DFT results

[PBE0-D3(BJ)//ωB97X-D3(BJ)] gaseous IrCp(CO)(CNMe), name: carbonyl(cyclopentadienyl)(methyl isocyanide)iridium (remark: not checked against measurements; the ion is at best metastable): negative-ion vertical detachment energy = 1.22 eV
[optB88-vdW//rev-vdW-DF2] reaction MoBr4(g) + 1/2 Si2H6(g) → Mo(s) + SiBr4(g) + 3/2 H2(g) (remark: this method missed its lab check, putting depositions too far uphill): reaction energy (electronic) = -1.99 eV, free energy of reaction, ΔG_r, at 200 °C and a partial pressure of 1 bar for each gas = -2.30 eV, free energy of reaction, ΔG_r, at 300 °C and a partial pressure of 1 bar for each gas = -2.35 eV, free energy of reaction, ΔG_r, at 400 °C and a partial pressure of 1 bar for each gas = -2.40 eV
[RPBE//rev-vdW-DF2] surface reaction SiH3SiH2SiH2* → SiH3SiH2* + SiH2* on the Si termination of TiSi(210) indexed with b < c < a (remark: an adsorbate has partly split): reaction barrier measured from the adsorbed reactant = 0.78 eV
[r2SCAN+rVV10] α-cristobalite SiO2(101) with 4.9 single silanols per nm², reaction O-H* + AlMe2Cl → O-AlMeCl* + CH4 (first ligand exchange), 1.63 nm² cell: Bader partial charge of the reacting oxygen atom at the transition state = -1.58 e, Bader partial charge of the reacting hydrogen atom at the transition state = 0.52 e, Bader partial charge of the reacting aluminum atom at the transition state = 2.45 e, Bader partial charge of the reacting carbon atom at the transition state = -0.72 e
[r²SCAN] monoclinic ZrO2, substitutional vanadium on the zirconium site, in the q = +1 charge state (remark: such values missed their lab check): initial-state shift in O 1s core-electron binding energy (ΔCEBE) from its perfect-crystal value, for a single atom 2.8 Å from the defect center = -0.38 eV, initial-state ΔE_B(O 1s), defective minus perfect crystal, for a single atom 3.6 Å from the defect centre (lower signed value of 2 site types there) = 0.12 eV, initial-state O 1s core-level binding energy shift relative to the pristine crystal for an atom 3.6 Å from the defect center (higher value of 2 inequivalent site types at that distance) = 0.20 eV, initial-state shift in O 1s core-electron binding energy (ΔCEBE) from its perfect-crystal value, for a single atom 4.2 Å from the defect center = 0.34 eV
[r2SCAN+rVV10] wurtzite Al0.833B0.167N, 180° domain wall, (11-20) wall plane, armchair inversion domain boundary, single random configuration of 240 sites (remark: not checked against measurements): domain wall formation energy per unit area = 332 mJ/m², mean domain-wall motion barrier (rigid planar wall, one step) = 284 mJ/m²
[PBE0-D3(BJ)//ωB97X-D3(BJ)] the gas-phase ligand exchange PtCl2(CO)2 + Zn(C2H5)2 → Pt(C2H5)Cl(CO)2 + Zn(C2H5)Cl (remark: not checked against measurements): enthalpy of reaction at 298 K = -108.9 kJ/mol
[rev-vdW-DF2] otherwise H-passivated (110) surface of Si, band of the symmetric As-H stretch of AsH2 bonded to Si (mixed with the Si-H stretch of SiH bonded to three Si; one mode per cell) at the reacting site after the step AsH3(g) → AsH2* + H* (at two bonded surface atoms (bare Si and bare Si)), in-plane cell area of 1.3 nm² (remark: the product may have lower forms): harm. freq. = 2078 cm⁻¹
[DD-RSH-CAM] wurtzite AlN in P63mc, Re on Al's site (remark: spin-orbit coupling matters here, and is left out; less sure for a partly filled d or f shell): charge-state transition level (4+/3+) referenced to the VBM = 0.55 eV, charge-state transition level (4+/3+) under the CBM = 5.84 eV, charge-state transition level (3+/2+) referenced to the VBM = 0.97 eV, charge-state transition level (3+/2+) under the CBM = 5.42 eV, charge-state transition level (2+/+) referenced to the VBM = 2.90 eV, charge-state transition level (2+/+) under the CBM = 3.50 eV
[RPBE//rev-vdW-DF2] CH3CH2CH2C* dissociation to CH3CH2CHC* + H* at the (111) surface of platinum: reaction barrier measured from the adsorbed reactant = 1.11 eV
[B2GP-PLYP-D3(BJ)//ωB97X-D3(BJ)] OH⁻ + Be(OH) fragmentation channel in DEA to gaseous Be(OH)2 (remark: not checked against measurements): thermodynamic threshold energy at 0 K = 4.11 eV
[rev-vdW-DF2] surface decomposition of AlClI2* to AlClI* + I* on the Al termination of Al3Ti(110) (remark: this method puts whole depositions too far uphill): reaction energy with each species adsorbed separately = 0.03 eV
[PBE0-D3(BJ)] gas-phase reaction SbH2(OtBu) → SbH + tBuOH: absolute wavenumber of the transition state's imaginary normal mode = 1534 cm⁻¹, interatomic distance between antimony and hydrogen in the transition state, for the bond that breaks = 1.824 Å, interatomic distance between antimony and oxygen in the transition state, for the bond that breaks = 2.161 Å, d_TS(O-H), forming bond = 1.345 Å
[PBEsol + harmonic transition-state theory on rescaled RPBE geometries and vibrations] Co in Fm-3m, interstitial hydrogen (H_i) diffusion, ferromagnetic phase, over-barrier hopping only (remark: the same calculation in RPBE missed its lab check on activation energies): log10 of the diffusion coefficient in m²/s at 100 °C = -14.0, log10 of the diffusion coefficient in m²/s at 400 °C = -10.5, log10 of the diffusion coefficient in m²/s at 800 °C = -8.9, diffusion activation energy Q (from the slope of the Arrhenius plot at 400 °C) = 0.58 eV, log₁₀[D₀/(m² s⁻¹)] at 400 °C = -6.2
[HSE06 on r2SCAN+rVV10 geometries] Al0.75Sc0.25N in the flat-layer P6_3/mmc-type hexagonal structure (planarity imposed), 16.7% of cation sites occupied by In, zero external stress, random alloy modelled by one Al28Sc12In8N48 SQS (remark: not checked against measurements): energy relative to the wurtzite-type (B4) structure = 177.3 meV per formula unit
[r2SCAN+rVV10] clean Cu(111), reaction Ti(NMe2)4 → Ti(NMe2)3* + NMe2* (dissociative adsorption), A = 0.88 nm² per surface cell (remark: crowded by its periodic images): Bader partial charge of the reacting titanium atom at the transition state = 1.91 e, Bader partial charge of the reacting nitrogen atom at the transition state = -1.11 e
[r²SCAN] amorphous InGaZnO4 of low density (5.53 g/cm³), O atom (bonded to 2 Ga and 1 Zn; 3.64 Å from the defect) at an O vacancy (charge +2; the missing O was bonded to 1 Ga and 3 Zn; nearest metals Ga at 2.3 Å, Zn at 2.6 Å, Zn at 3.1 Å, Zn at 3.5 Å and Ga at 3.6 Å) (remark: not checked against measurements; a learned potential made the glass; without the cell's charged background, about 0.2 eV higher per unit of positive charge; with the core hole its sign may differ): initial-state ΔBE(O 1s) vs. the O mean in the defect-free film = 0.37 eV, initial-state contribution to the O 1s binding energy shift, referenced to the same atom with no defect present = 0.24 eV
[PBEsol on r2SCAN+rVV10 geometries] free-standing HfO2 slab (parent phase: tetragonal P42/nmc, orientation: (100), cation layers: 8), hkl in the 3.6 × 3.6 × 5.2 Å cell setting, 4 H2O/37 Å² adsorbed on each face (remark: not checked against measurements): ΔE_bulk of the parent phase relative to the m-phase (P21/c) = 134.8 meV per cation
[ωB97M-V//PBE0-D3(BJ)] gas-phase reaction VBr → V + Br (remark: a ground state's spin is unsure): reaction enthalpy for bond cleavage at 298 K = 350.8 kJ/mol, Δ_rG (298 K, 1 bar) = 324 kJ/mol, Δ_rG (500 K, 1 bar) = 305 kJ/mol, Δ_rG (700 K, 1 bar) = 285 kJ/mol
[r²SCAN] amorphous In-Ga-Zn oxide (In:Ga:Zn = 1:1:4), Zn atom (bonded to 4 O at 1.94 to 2.07 Å), defect-free, quenched sample 2 (remark: such values missed their lab check; a learned potential made the glass): nuclear quadrupole coupling constant C_Q of ⁶⁷Zn = -18.2 MHz, quadrupolar asymmetry parameter η_Q = 0.67
[B2GP-PLYP-D3(BJ)//ωB97X-D3(BJ)] gas-phase dissociative ionization e⁻ + SiF3(hfac) → SiF2(hfac) + F⁺ + 2 e⁻, hfac: hexafluoroacetylacetonato (remark: not checked against measurements): thermodynamic threshold energy at 0 K = 21.87 eV
[PBE0-D3(BJ)//ωB97X-D3(BJ)] gas-phase TeO2F fragmenting into TeO2 and atomic fluorine (remark: not checked against measurements): energy required to break the bond at T = 0 K = 2.56 eV
[r2SCAN+rVV10//rev-vdW-DF2] the reaction RhCp(CO)2* → RhCp(CO)* + CO* on Si-terminated MnP-type RhSi(011) (axes b < a < c) (remark: the same calculation in rev-vdW-DF2 missed its lab check; the barrier may be too low, as DFT didn't follow the whole path): reaction barrier measured from the adsorbed reactant = 0.48 eV, transition-state energy referenced to the vapor-phase reactant = -1.74 eV
[r2SCAN+rVV10] non-crystalline GeS2, reaction S-S + HF → S-F + H-S of one molecule with one S-S bond, at one 2.02 Å bond picked for a low product and as typical, with the attacked S bonded to 1 S and 1 Ge, and the leaving S to 1 S and 1 Ge at an angle of 105° to the bond (remark: a learned potential made the glass): zero-point vibrational energy correction for the pre-reactive complex with respect to the separated molecule and glass = 0.05 eV, zero-point correction to E_TS, with the free gas and the empty glass as reference = 0.00 eV, ZPE-corrected minus uncorrected reaction energy (both measured from the free gas and the empty glass) = 0.02 eV